Computed values

According to RPA@r²SCAN, Nb2Ni3Pt (C2) (remark: doubtful: it includes the strain energy of another functional's geometry) has an E_mix (ref. NbPt2 and NbNi2, both Immm) of 1.747 meV per atom.